* Zr3TiN4 (P-1), P substituting for N (next to 1 Ti and 5 Zr), 1 in 16: HSE06 DOS within ~0.4 eV of E_F 0.324 states/eV per atom
* MgZrRh (P4/nmm): r²SCAN DOS within ~0.4 eV of E_F 0.574 states/eV per atom